* Ag3 Cl4 Li1 in No. 121: HSE06 hybrid DFT ΔHf -0.9 eV atom⁻¹
* CoNiCu in P4/nmm, (100) surface, 6.2 Å film: rev-vdW-DF2 (remark: doubtful: it includes the strain energy of another functional's geometry) surface energy per unit area 2.4 J m⁻²
* B1 Ni1 in No. 15, Al_{B}, 1/16 substitution: DFT (PBEsol) near-Fermi-level density of states (DOS, window half-width ≈ 0.4 eV) 0.453 states/eV per atom
* L12 Pt3In in No. 221, Hg_{In}, 1/8 substitution: HISS near-Fermi-level density of states (DOS, window half-width ≈ 0.4 eV) 0.550 states/eV per atom
* (11-20) Hg1 Se2 Te1 Zn2 surface in No. 156, 6.3 Å thick: HISS (remark: doubtful: it includes the strain energy of another functional's geometry) surface energy per unit area 0.3 J m⁻²
* (100) ordered Cd0.6Zn0.4S surface in No. 5, 8.9 Å thick: r2SCAN+D4 (remark: doubtful: it includes the strain energy of another functional's geometry) surface energy per unit area 1.0 J m⁻²
* Bi1 In1 Te3 in No. 11: r2SCAN+D3(BJ) cell volume per atom 40 Å^3/atom
* HfZrSe2Te2 in P3m1: rVV10 cell length a 3.896 Å, unit cell dimension c 26.08 Å
* PtNiSb4 in P2/m: PBEsol+DMFT largest long-lived d-shell local moment in the paramagnetic state 0.051 μB, maximum instantaneous local moment of a d shell 0.987 μB, quasiparticle mass enhancement 1.063
* (110) Ni1 Ta8 surface in No. 139, 6.7 Å thick: PET-OMat-S (machine-learned potential) surface energy per unit area 2.5 J m⁻²
* (11-20) Co3 Fe1 surface in No. 166, 7.4 Å thick: HSE06 hybrid DFT vacuum work function 4.1 eV
* (010) S3 Sr1 surface in No. 41, 8.1 Å thick: optB88-vdW ionization potential (IP) 5.2 eV
* Hg1 S5 Se1 Zn5 in No. 156, Te_{S} (site 5 of 5), 1/20 substitution: B1WC calculated width of the largest electronic gap close to EF 1.955 eV, calculated E_LUMO − E_HOMO 1.955 eV
* (10-11) Mo3 Ti4 surface in No. 166, 11.3 Å thick: HSEsol vacuum work function 3.2 eV
* Au3In3BiSb2 in P3m1, Pt substituting for Au (next to 4 In and 4 Sb), 1 in 12: r2SCAN-L (remark: doubtful: it includes the strain energy of another functional's geometry) substitution energy E_sub -1.0 eV
* ordered Cd0.4Hg0.4Zn0.2S in No. 8: DFT (PBEsol) ΔHf -0.5 eV atom⁻¹
* Co4Pd2Ni in R3m, (11-20) surface, 6.4 Å film: EAM (force field) surface energy per unit area 1.9 J m⁻²
* ordered MgS0.75Te0.25 in No. 115: DFT (PBEsol) strong-absorption edge at α = 10 × 10⁴ cm⁻¹ 3.903 eV, reflectance at 589 nm 17.25 %, index of refraction n for 589 nm light 2.421, extinction coefficient κ (λ = 589 nm) 0.025, index of refraction n for 193 nm light 2.187, extinction coefficient κ (λ = 193 nm) 1.923
* F2 O3 Sr4 in No. 12: optPBE-vdW (remark: doubtful: it includes the strain energy of another functional's geometry) ΔHf -3.3 eV atom⁻¹
* Al1 Li1 P2 S6 in No. 15, 2D slab, 1 layer thick: PET-OMat-S+D3(BJ) (machine-learned potential) cleaving energy 0.3 J m⁻²
* juangodoyite Na2CuC2O6, Mg_{Na}, 1/8 substitution: DFT (PBEsol) cell length a 5.604 Å, length of lattice vector b 8.011 Å, unit cell dimension c 6.180 Å, mean dopant-site bond length (CN = 6) 2.164 Å, relative change in volume per atom -1.673 %
* Sn2 Sr3 Zn2 in No. 71, Sn_{i}[0], 35-atom host supercell: MS0 near-Fermi-level density of states (DOS, window half-width ≈ 0.4 eV) 0.443 states/eV per atom
* Ir2 Nb1 Rh1 in No. 123: DFT (PBEsol) elastic stiffness constant C33 517.1 GPa, elastic stiffness constant C44 246.1 GPa, Voigt-Reuss-Hill Poisson ratio ν_VRH 0.242
* Si1 Ta1 Te1 in No. 129, 2D slab, 2-layer stack: r2SCAN+rVV10 near-Fermi-level density of states (DOS, window half-width ≈ 0.2 eV) 0.394 states/eV per atom